r²SCAN+rVV10 run on one Y atom on free-standing monolayer h-BN with a divacancy (remark: not checked against measurements; leaving the opening costs more) finished: barrier to pass through the sheet from where it lands = 2.09 eV
rev-vdW-DF2 run on one Zn atom filling a single Al vacancy in the top atomic layer of the Al-terminated (110) facet of Al₃Ta (remark: this method missed its lab check on pure metals) finished: substitution energy (Zn taken from solid Zn, Al returned to solid Al) = 0.17 eV, segregation energy (from the like site 5.3 Å deep, negative if this site is favored) = -0.24 eV
HSE06 run on Al2O3 on Si(001), O atom (bonded to 2 Si at 1.65 to 1.66 Å with an angle of 148°; 0.2 Å into the Si from the interface) in a stack (remark: one small model of the interface) finished: intrinsic-atomic-orbital (IAO) charge of O (ground state) = -0.89 e
ωB97M-V//ωB97X-D3(BJ) run on gas-phase dissociative ionization e⁻ + SeCl(NMe2) → SeCl⁺ + NMe2 + 2 e⁻ (remark: not checked against measurements) finished: thermochemical threshold energy at 0 K = 11.62 eV
rev-vdW-DF2 run on SiH₂N(CH₃)₂_ads → N(CH₃)₂_ads + SiH₂_ads on ScSi(010) (Sc/Si-term., c < a < b) (remark: not checked against measurements; the program warned about an electronic state) finished: reaction energy (each species adsorbed separately) = -0.17 eV
r2SCAN run on amorphous-phase InGaZnO₄, O atom (bonded to 2 In and 1 Zn; to 2 In, 1 Ga and 1 Zn without the defect; 3.02 Å from the defect) at an O vacancy holding one H (charge -1; as H on metal; the missing O was bonded to 1 In, 2 Ga and 1 Zn; nearest metals Ga at 2.0 Å, Zn at 2.0 Å, Ga at 2.2 Å, In at 2.4 Å and Zn at 3.3 Å) (remark: not checked against measurements; a learned potential made the glass; it may ionize in a larger cell; metals trap two of the electrons, and in HSE06 such forms are almost never as stable as charge +1; without the cell's charged background, about 0.2 eV higher per unit of positive charge; with the core hole its sign may differ) finished: initial-state O 1s binding-energy shift (relative to its element's mean in the defect-free film) = -0.29 eV, initial-state O 1s binding-energy shift (relative to the same atom without the defect) = -0.28 eV
RPBE ΔSCF on r²SCAN+rVV10 geometries run on clean W(110), C atom (in C2H6Al; bonded to 3 H and Al) of reacted AlMe2Cl (split into C2H6Al (on W) and Cl (on W)), adsorbed at an areal density of 0.88/nm² (remark: its lab check passed, but had no case like this; other products may be lower) finished: core-level C 1s binding energy (from the Fermi level, calibrated to one measured line) = 283.32 eV
r²SCAN+rVV10 run on bare anatase TiO2(101), etch step (*F)(*O)TiF3 → the surface without it + TiF4(g) (TiF4 leaving; once the site has reacted with 4 HF), 1.16 nm² cell finished: zero-point correction to the reaction energy (to the separated products) = -0.01 eV
HSE06 run on interstitial H near the interface of SiO₂ on Si₀.₇₅Ge₀.₂₅(001) strained to Si, site 6.8 Å into the Si₀.₇₅Ge₀.₂₅ layer from interface 2, +1 charge state bonded to 1 Ge + 1 Si, -1 charge state bonded to 1 Si (remark: one site in one model) finished: net spin moment (charge state 0) = 1 μB, length of the H atom's shortest bond, to Si (charge state 0) = 1.597 Å, intrinsic atomic orbital (IAO) charge of the H atom (charge state 0) = -0.10 e, largest Hirshfeld spin of one atom, on Ge (charge state 0) = 0.18 μB
LC-ωPBE-D3(BJ)/SMD//B3LYP-D4 run on cleavage of the Si–Si bond in the Si cluster model Si(SiH₃)₂(OH)-SiH₃ by aqueous HF₂⁻, 3 additional explicit water molecules, 1 M etchant, associative pathway, not the lowest path found (remark: this method missed its lab check) finished: Gibbs energy barrier at 25 °C (largest rise from the reactants or any minimum reached first) = 100.3 kJ/mol
r²SCAN+rVV10 on rev-vdW-DF2 geometries run on bare Ir(111), ordered monolayer of the thiol C4H10S (R-SH → RS* + ½ H2, R = butyl), 3.93 molecules per nm², 1 per cell (remark: this kind of calculation missed its lab check; such changes were mostly too negative) finished: change in work function on coating = -1.97 eV
PBEsol run on wurtzite AlN co-doped with 12.5% Mg and 12.5% Hf on the cation sublattice, with the dopants filling adjacent basal planes one after another, Al₃₆Mg₆Hf₆N₄₈ cell at its equilibrium lattice parameters (remark: the same calculation in r2SCAN+rVV10 missed its lab check) finished: optical permittivity perpendicular to c = 5.14, optical permittivity along c = 5.23
HSE06//r²SCAN+rVV10 run on originally adsorbate-free amorphous Al₂O₃ following an uptake of 14.4 HCl per nm², removal of one surface atom as AlCl3(g), simulation cell with a 1.11 nm² cross-section parallel to the surface (remark: not checked against measurements; a rebuilt layer, which a real surface needn't reach; an upper bound; one patch of a glass that a learned potential made) finished: removal energy (at the easiest site found, with any ligands taken from the surface) = 1.02 eV
r²SCAN + Boltzmann transport with a constant mean free path run on Nb-Ga compound Nb₅Ga₃ (No. 140), relaxed using the r2SCAN functional (remark: this method missed its lab check; a component's sign depends on the scattering that is assumed; may not be converged; the bands' parts of the mean Hall coefficient nearly cancel, so unequal scattering could change even its sign; so anisotropic that a polycrystal's value can lie far from the mean) finished: ordinary weak-field Hall coefficient at 295 K (negative if electron-like) (field along a) = 1.16 ×10⁻¹⁰ m³/C, ordinary weak-field Hall coefficient at 295 K (negative if electron-like) (field along c) = -0.723 ×10⁻¹⁰ m³/C, ordinary weak-field Hall coefficient at 295 K (negative if electron-like) (averaged over directions) = 0.529 ×10⁻¹⁰ m³/C
LAK on r²SCAN geometries run on amorphous In-Zn oxide (In:Zn = 1:1), Zn atom (bonded to 4 O; 2.29 Å from the defect) at interstitial H (charge -1; as H on metal; nearest metals In at 1.8 Å, Zn at 2.3 Å, Zn at 2.7 Å, Zn at 2.9 Å and Zn at 3.0 Å) (remark: such values missed their lab check; a learned potential made the glass; usually not the lowest form at this charge; includes a lasting rearrangement of the glass) finished: quadrupole coupling C_Q of ⁶⁷Zn = 30.6 MHz
r²SCAN+rVV10 run on silicon (100) surface in the 2×1 reconstruction with one hydrogen atom at each end of every dimer, etch step (*O)(*Si)(*SiH)SiF + HF(g) + H2O(g) → (*Si)(*SiH)SiF2···*OH + H2O(g) (HF adding across the Si-O back bond, with H2O as the proton's relay; O inserted in one of its back bonds), computational cell spanning 1.18 nm² in the surface plane (remark: not checked against measurements) finished: co-adsorption energy of both molecules before reaction (negative if bound) = -0.97 eV, reaction energy (from the separated reactants to the separated products) = 0.35 eV, reaction energy (from the separated reactants to the separated products, at the best site found) = 0.10 eV, reaction energy (from the separated reactants to the adsorbed products, before desorption) = -0.45 eV